the aqueous cleavage of the Ti-N bond of Ti(OOH)(OH)2-NHTi(OH)3 (a cluster model of titanium nitride in peroxide) by HF2⁻, 3 further explicit waters, etchant at 1 mol/L, a path on which the metal first binds the new group by ωB97M-V/SMD//B3LYP-D4 (remark: this method missed its lab check; includes the metal's uptake of water; the metal may hold too few waters; forms with a further bridge, which can be much lower, were left out) → electronic energy of the reactant complex relative to the separated reactants -97.9 kJ/mol, electronic energy of the first transition state relative to the separated reactants (Ti-F forms) -94.8 kJ/mol, electronic energy of the intermediate relative to the separated reactants (with the bond whole and a new group other than water on the metal) -133.8 kJ/mol, electronic energy of the product complex relative to the separated reactants -205.7 kJ/mol
non-crystalline In–Ga–Zn oxide with [In]:[Ga]:[Zn] = 1:4:1, O atom (neighbours Ga at 1.92 Å (which has 4 O), In at 2.15 Å (5 O), Ga at 2.18 Å (5 O), In at 2.19 Å (5 O); 2.5 Å from the defect) at an O vacancy (charge +2; the missing O was bonded to 1 In and 2 Ga; nearest metals In at 2.2 Å, Ga at 2.7 Å, Ga at 2.8 Å, In at 3.3 Å and Ga at 3.5 Å) by r2SCAN with a full core hole (remark: such values missed their lab check; a learned potential made the glass) → shift of the onset of the O K-edge absorption (relative to the same atom without the defect) -0.62 eV, shift of the centroid of the O K-edge absorption (relative to the same atom without the defect) -0.07 eV
regular Hf-O bond near the interface of HfO2 on In-terminated InAs(001), 3.2 Å into the amorphous HfO2 from interface 1, the upper cation-terminated (001) face of InAs against HfO2, total charge 0, reaction: among the atoms of Hf-O + H2, a step that breaks In-O, In-O, O-Hf, O-Hf, Hf-O and H-H and forms In-O, In-H, O-Hf, O-H, O-Hf, Hf-O and Hf-O by HISS + transition-state theory with a kT/h prefactor (remark: one path at one site in one model; a more direct path may be much lower; not checked against measurements) → log10 of the zero-point-corrected forward rate per second (at 125 °C) 1.0, log10 of the zero-point-corrected forward rate per second (at 400 °C) 6.1, log10 of the zero-point-corrected reverse rate per second (at 125 °C) 6.7, log10 of the zero-point-corrected reverse rate per second (at 400 °C) 9.5
the aqueous oxidation of the Ge-Ge bond of Ge(OGeH3)2(GeH3)-GeH3 (a cluster model of germanium under its native oxide) by HO2⁻, 3 further explicit waters, etchant at 1 mol/L, multistep oxidation by ωB97M-V/C-PCM//B3LYP-D4 (remark: this method missed its lab check; ωB97M-V's barriers for Ge and SiGe are far above those from measured etch rates) → Gibbs energy barrier at 25 °C (largest rise from the reactants or any minimum reached first) 58.5 kJ/mol, log10 of the Eyring rate per bond in s⁻¹ (25 °C, 1 mol/L of etchant) 2.5
amorphous In-Ga oxide (In:Ga = 1:2), O atom (bonded to 1 In and 2 Ga; 2.35 Å from the defect) at an O vacancy holding two H (charge 0; as two H on metals; the missing O was bonded to 1 In and 2 Ga; nearest metals Ga at 2.0 Å, Ga at 2.2 Å, In at 2.3 Å, Ga at 2.8 Å and Ga at 3.5 Å) by HSE06 on r2SCAN geometries (remark: such values missed their lab check; a learned potential made the glass; the sign means little, as η is near 1) → quadrupole coupling C_Q of ¹⁷O 5.11 MHz
Ge(111) with a full top-site H termination (one H per top Ge atom) after adsorbing 0.8 HCl per nm², 1.25 nm² cell by rev-vdW-DF2//r2SCAN+rVV10 (remark: a rebuilt layer, which a real surface needn't reach; r2SCAN+rVV10 missed its lab check on level shifts) → shift of the vacuum level from the unmodified surface (against the potential deep in the slab) 0.50 eV
HfZrO4 in Pc, #7, Y–vacancy defect pair (YHf–VO), polar orthorhombic phase, Hf and Zr in alternate (001) planes, charge 0, spin 1/2, on the O site with 2 Hf and 1 Zr at a mean 2.11 Å, about C1 symmetry, nucleus: Zr with 7 O at 2.04 to 2.28 Å, 3.54 Å from the atom with the most spin by r2SCAN on HSE06 geometries → quadrupole coupling eQVzz/h of ⁹¹Zr 22.3 MHz, net spin on the atom (in its Voronoi cell) 0.007 electrons
monoclinic HfO2 in P21/c, P on O's site, threefold O site, charge +1, P relaxed off the site, like an interstitial beside a vacancy, no free-carrier scattering, 1e20 defects/cm³, averaged over directions by r2SCAN + T-matrix and Boltzmann transport (remark: this method missed its lab check on dopants that give free carriers; the defect's scattering is probably a little low; the host's anharmonic force constants fit less well than usual) → lattice thermal conductivity at 300 K (with only the defect's force-constant change) 10.2 W/(m K)